Calculated properties

[DFT-PBEsol] Y3PdAg2 (P-3m1), (11-20) surface, 10.0 Å film: average DOS within approximately ±0.2 eV of the Fermi level = 0.844 states/eV per atom
[AM05+U] WO3 (P-42_1m), gold replacing tungsten (Au(W)), 1-in-8 replacement (remark: doubtful): cell spin magnetic moment = 0.013 μB, largest atomic spin magnetic moment = 0.002 μB
[r2SCAN+SOC] Hf2PtGa2 (C2/m): theoretical energy band gap = 0.00 eV
[DFT-PBEsol] Sc4CdAg (Cmmm): theoretical energy band gap = 0.00 eV
[DFT-PBEsol] Sc2Ti2N3 (P-1), P substituting for N (next to 3 Sc and 3 Ti), 1 in 15: average DOS within approximately ±0.4 eV of the Fermi level = 0.411 states/eV per atom
[DFT-PBEsol] MgPdGa (P-62m), (10-10) surface, 14.9 Å film: workfunction = 4.29 eV
[DFT-PBEsol] In3GaN2As2 (Amm2): average DOS within approximately ±0.4 eV of the Fermi level = 0.185 states/eV per atom
[vdW-DF2] fluorite-type YH2: average DOS within approximately ±0.4 eV of the Fermi level = 0.236 states/eV per atom
[HSE06+D3] As2OS2 (P1), two-dimensional (2D) nanosheet, 1-layer slab: average distance from each atom to its closest neighbor = 2.072 angstrom, out-of-plane distance between the outermost atoms = 3.157 angstrom, unit-cell parameter a = 4.511 angstrom, b lattice parameter = 9.485 angstrom
[DFT-r2SCAN] ScAuZnIn (F-43m): average DOS within approximately ±0.4 eV of the Fermi level = 0.323 states/eV per atom
[B3LYP] alpha-TeO2, rhenium replacing tellurium (Re(Te)), 1-in-8 replacement (remark: doubtful: the result may have an error that comes from the set-up or the analysis): largest atomic spin magnetic moment = 1.676 μB
[TM] Y2NbIr3 (P6_3/mmc), tantalum replacing niobium (Ta(Nb)), 1-in-6 replacement (remark: doubtful: it includes the strain energy of another functional's geometry): substitution energy = -0.20 eV
[r2SCAN+rVV10] MnSnS4 (P2/m): magnetization M = 0.49 Bohr magnetons per atom
[r2SCAN+rVV10] CoO8Cl2 (R-3), two-dimensional (2D) nanosheet, 1-layer slab: CBM depth below vacuum = 5.81 eV
[HISS] (001) scheelite ScVO4 surface, 7.9 Å thick layer: CBM depth below vacuum = 4.85 eV
[HISS] (010) Zn3SSe2 surface (Cc), 5.9 Å thick layer: CBM depth below vacuum = 3.18 eV